Within PET-MAD-S 1.6 (machine-learned potential), PtSbAs (P2₁3) is found to have a formation enthalpy of -0.5 eV atom⁻¹.

A F_O center in haydeeite (MgH₆Cu₃O₆Cl₂) (1 of 18 replaced) was studied in PBEsol, where its energy of substitution equals -0.3 eV.

The (0001) surface of Fe3Ni (R-3m) (4.0 Å film) was studied in r2SCAN, where its calculated E_gap equals 0.0 eV.

A Ni_As× center in NiBiAsO₅ (P1̄) (supercell of 32 atoms) was studied in HSE06, where its calculated energy gap between occupied and unoccupied states equals 1.710 eV, its cell spin magnetic moment equals 9 μB and its largest atomic spin magnetic moment equals 1.999 μB.

TiSn₂TaSe₆S₂ (Pm) was studied in r2SCAN+D3(BJ), where its formation enthalpy equals -0.8 eV atom⁻¹.

Within HSE06, a neutral Rh vacancy in Rh2Cd5 (Pbam) (28-atom cell, Rh-rich) (remark: doubtful: it includes the strain energy of another functional's geometry) is found to have an E_f of 1.2 eV.

An Ag_Au center (7-fold site) in Au₃Sn₂Sb₂ (C2/m) (1 of 12 replaced) was studied in r2SCAN+SOC, where its mean density of states in a window of roughly ±0.4 eV centred on EF equals 0.402 states/eV per atom.

The (100) surface of LaCuIn2 (Cmcm) (9.0 Å film) was studied in HSE06 (remark: doubtful: it includes the strain energy of another functional's geometry), where its specific surface energy equals 1.0 J m⁻².

Within r2SCAN+rVV10, a Co_Fe center in Zr₂Nb₃Fe (R3̄m) (1 of 4 replaced) is found to have an energy of substitution of -0.4 eV.

Within HSE06, a (001)-oriented surface of GaP (P4₂/mnm) (3.8 Å slab) is found to have an avg. NN distance rNN of 2.255 Å, a slab thickness between the outermost nuclei of 2.324 Å and a minimum distance between any two atoms of 2.255 Å.

CdGa2GeO6 (C2/c) was studied in vdW-DF2 (remark: doubtful: it includes the strain energy of another functional's geometry), where its formation enthalpy equals -1.7 eV atom⁻¹.

A (110)-oriented surface of Ta₄Ru₅Zn (P4/mmm) (8.9 Å slab) was studied in LDA (remark: doubtful), where its mean density of states in a window of roughly ±0.2 eV centred on EF equals 0.591 states/eV per atom.